First-principles data

PBEsol on r2SCAN geometries predicts that Co dissolved in ruthenium monosilicide (Pm-3m, #221) (Δμ_i ≤ 0 and vacancy E_f ≥ 0 as the only bounds on the rich limits, no limits from other compounds) (remark: the same calculation in r2SCAN missed its lab check; a structure wasn't relaxed in its final electronic state; may not be converged with the cell's size; this route is in doubt) has an equilibrium activation energy of diffusion by Si vacancies, from its most stable site (Ru-rich) of 3.51 eV and an equilibrium activation energy of diffusion by Si vacancies, from its most stable site (Si-rich) of 6.27 eV.
optB86b-vdW on r2SCAN geometries predicts that Rh dissolved in tantalum disilicide (P6_222, #180) (Δμ_i ≤ 0 and vacancy E_f ≥ 0 as the only bounds on the rich limits, no limits from other compounds) (remark: the same calculation in r2SCAN missed its lab check) has an equilibrium activation energy of diffusion by Si vacancies, from its most stable site (Ta-rich) of 1.90 eV and an equilibrium activation energy of diffusion by Si vacancies, from its most stable site (Si-rich) of 3.62 eV.
optB86b-vdW on r2SCAN geometries predicts that dissolved In in NbSi2 (P6222) (rich limits set by the pure elements or spontaneous vacancies, ignoring other compounds) (remark: the same calculation in r2SCAN missed its lab check) has an equilibrium activation energy of diffusion by Si vacancies, from its most stable site (Nb-rich) of 2.28 eV and an equilibrium activation energy of diffusion by Si vacancies, from its most stable site (Si-rich) of 3.08 eV.
optB86b-vdW on r2SCAN geometries gives Be dissolved in rhodium silicide (Pnma, #62) (Δμ_i ≤ 0 and vacancy E_f ≥ 0 as the only bounds on the rich limits, no limits from other compounds) (remark: the same calculation in r2SCAN missed its lab check) an equilibrium activation energy of diffusion by Si vacancies, from its most stable site (Rh-rich) of 2.21 eV and an equilibrium activation energy of diffusion by Si vacancies, from its most stable site (Si-rich) of 4.59 eV.